Computed values

γ-GaSe in R3m, V substituting for Ga (site 2 of 2), 25% V | r²SCAN+rVV10 | unit-cell parameter a 3.793 Å | lattice parameter c 23.84 Å | avg. dopant–NN distance (4 neighbors) 2.457 Å | ΔV_atom/V_atom 0.903 %
Ti₃GeN in Cmcm, No. 63, neutral Va_Ti (15-fold site), periodic cell with 30 atoms | r2SCAN | density of electronic states g(E) within roughly 0.4 eV on either side of the Fermi level 0.584 states/eV per atom
MgLaZn2In in F222 | MACE-MPA-0 (machine-learned potential) | formation enthalpy -0.4 eV per atom
Ba₃Fe₂PbO₉ in P-3m1, No. 164, neutral Va_O (next to 2 Fe), 30-atom supercell, referenced to the pure elements | r2SCAN | defect formation energy 1.3 eV
Hf₂ZrTiSe₈ in P2/m, No. 10, vanadium-for-hafnium substitution, 1 out of 6 | r²SCAN+D3(BJ) (remark: doubtful: the moment doesn't fit the electron count, so bands are partly filled on this k-mesh) | computed occupied-unoccupied gap 0.000 eV
Sr2LaNbN4 in Pmn21 | HSE06 | unit-cell parameter a 7.725 Å | b-axis lattice constant 7.071 Å | lattice parameter c 5.669 Å
CsTl₄I₅ in Immm, No. 71, (010) facet, 10.6 Å thick | LDA | ionization potential (IP) 5.4 eV
In2TeS4 in C2/m | r²SCAN+D4 (remark: doubtful: it includes the strain energy of another functional's geometry) | formation enthalpy -0.5 eV per atom